First-principles data

solid Os(tfac)2(CO)2, disordered molecular solid treated as ordered, P-1 symmetry, primitive cell of 2 formula units, packing assumed from the corresponding ruthenium compound by rev-vdW-DF2 (remark: this method missed its lab check on differences between like compounds; melting and decomposition are ignored; this method overstates metal-organics' vapor pressures, on average over tenfold; this functional's sublimation energies depend on the pseudopotentials) => vapour pressure at 25 °C expressed as log₁₀(p/Pa) -0.3, vapour pressure at 75 °C expressed as log₁₀(p/Pa) 2.2, vapour pressure at 125 °C expressed as log₁₀(p/Pa) 4.1, sublimation temperature at 1 Torr vapor pressure 346 K
solid-phase Fe₃(CO)₉S₂, crystalline molecular solid, P-1 symmetry, primitive-cell Z = 2 by PBE0-D4//rev-vdW-DF2 (remark: the same calculation in rev-vdW-DF2 missed its lab check on differences between like compounds; melting and decomposition are ignored; this method overstates metal-organics' vapor pressures, on average over tenfold; a very soft mode may overstate the entropy and pressure) => vapour pressure at 0 °C expressed as log₁₀(p/Pa) -1.0, vapour pressure at 25 °C expressed as log₁₀(p/Pa) 0.7, vapour pressure at 50 °C expressed as log₁₀(p/Pa) 2.0, vapour pressure at 100 °C expressed as log₁₀(p/Pa) 4.2, sublimation temperature at 1 Torr vapor pressure 325 K
solid Zn4(C5H9O)4(Et)4 (C5H9O has SMILES [O-]CC1CCC1), crystalline molecular solid, I41/a symmetry, primitive-cell Z = 2 by r2SCAN+rVV10//rev-vdW-DF2 (remark: the same calculation in rev-vdW-DF2 missed its lab check on differences between like compounds; melting and decomposition are ignored) => vapour pressure at 25 °C expressed as log₁₀(p/Pa) -13.0, vapour pressure at 175 °C expressed as log₁₀(p/Pa) -1.4, vapour pressure at 225 °C expressed as log₁₀(p/Pa) 0.9, vapour pressure at 275 °C expressed as log₁₀(p/Pa) 2.8, sublimation temperature at 1 Torr vapor pressure 530 K
solid Re(C10H8N)(CO)3 (C10H8N has SMILES C1=C[N-]C(=C2C=CC=C2)C=C1), crystalline molecular solid, P21/c symmetry, primitive-cell Z = 4 by rev-vdW-DF2 (remark: this method missed its lab check on differences between like compounds; melting and decomposition are ignored; this method overstates metal-organics' vapor pressures, on average over tenfold; a very soft mode may overstate the entropy and pressure; this functional's sublimation energies depend on the pseudopotentials) => vapour pressure at 25 °C expressed as log₁₀(p/Pa) -2.4, vapour pressure at 50 °C expressed as log₁₀(p/Pa) -0.8, vapour pressure at 100 °C expressed as log₁₀(p/Pa) 1.7, vapour pressure at 150 °C expressed as log₁₀(p/Pa) 3.5, sublimation temperature at 1 Torr vapor pressure 384 K
solid Al2(OSiMe3)2Cl4, crystalline molecular solid, P21/c symmetry, primitive-cell Z = 2 by PBE0-D4//rev-vdW-DF2 (remark: the same calculation in rev-vdW-DF2 missed its lab check on differences between like compounds; melting and decomposition are ignored; this method overstates metal-organics' vapor pressures, on average over tenfold) => vapour pressure at 25 °C expressed as log₁₀(p/Pa) -0.6, vapour pressure at 50 °C expressed as log₁₀(p/Pa) 0.8
solid Os3(CO)9Se2, molecular crystal, space group P-1, 2 formula units per primitive cell by rev-vdW-DF2 (remark: this method missed its lab check on differences between like compounds; melting and decomposition are ignored; this method overstates metal-organics' vapor pressures, on average over tenfold; this functional's sublimation energies depend on the pseudopotentials) => vapour pressure at 25 °C expressed as log₁₀(p/Pa) -1.6, vapour pressure at 50 °C expressed as log₁₀(p/Pa) 0.0, vapour pressure at 100 °C expressed as log₁₀(p/Pa) 2.4, vapour pressure at 150 °C expressed as log₁₀(p/Pa) 4.3, sublimation temperature at 1 Torr vapor pressure 366 K
solid Hf(C8H13O3)4 (C8H13O3 has SMILES CC([O-])=CC(=O)OC(C)(C)C), molecular solid, I41/a, 2 f.u. per primitive cell, assumed isostructural with the zirconium analogue by PBE0-D4//rev-vdW-DF2 (remark: the same calculation in rev-vdW-DF2 missed its lab check on differences between like compounds; melting and decomposition are ignored; this method overstates metal-organics' vapor pressures, on average over tenfold; a very soft mode may overstate the entropy and pressure) => vapour pressure at 25 °C expressed as log₁₀(p/Pa) -6.8, vapour pressure at 200 °C expressed as log₁₀(p/Pa) 3.6
solid Os(C17H29)(CO)2H (C17H29 has SMILES CC(C)c1c[c-](C(C)C)c(C(C)C)c1C(C)C), disordered molecular solid treated as ordered, C2/c symmetry, primitive cell of 4 formula units, packing assumed from the corresponding ruthenium compound by r2SCAN+rVV10//rev-vdW-DF2 (remark: the same calculation in rev-vdW-DF2 missed its lab check on differences between like compounds; melting and decomposition are ignored) => vapour pressure at 25 °C expressed as log₁₀(p/Pa) -4.1, vapour pressure at 75 °C expressed as log₁₀(p/Pa) -1.0, vapour pressure at 125 °C expressed as log₁₀(p/Pa) 1.3, vapour pressure at 175 °C expressed as log₁₀(p/Pa) 3.1, sublimation temperature at 1 Torr vapor pressure 419 K